Simulation summary

Si$_{4}$H$_{8}$N$_{2}$S$_{2}$ [C2/c] | r²SCAN+rVV10 | hole mass (harmonic mean over directions): 4.151 m_e | shear modulus (Hill average): 5.67 GPa | Young's modulus (Hill average): 14.33 GPa | Poisson's ratio (Hill average): 0.264
LaNiRhSn$_{2}$ [P4/nmm] | MS1 | density of states within about 0.2 eV of the Fermi level: 0.464 states/eV per atom